Calculated properties

At the DFT (PBE) level, Ga3Bi3Al2O12 (space group R3) (remark: doubtful: the cell and its end members may not have kept one structure) shows an energy of mixing from Bi3AlO6 and Ga3AlO6 in the R3 structure of 27.57 meV/atom.
According to DFT (PBEsol), the rhombohedral CuAl(11-20) surface (space group R-3m) (slab thickness = 6.9 Å) (remark: doubtful) has a density of states within about 0.2 eV of the Fermi level of 0.355 states/eV per atom.
At the DFT (PBEsol) level, MgZn2Al2Si3N8 (space group Pm) shows a density of 4.032 g/cm³, a mean distance to the nearest neighbour of 1.809 Å, a lattice constant a of 5.480 Å, a lattice constant b of 3.052 Å, a lattice constant c of 9.991 Å and a β of the conventional cell of 92.68 °.
At the DFT (PBE) level, monoclinic Sn3GeS6Se2 (space group C2/m) shows a volume of 25 Å³ per atom.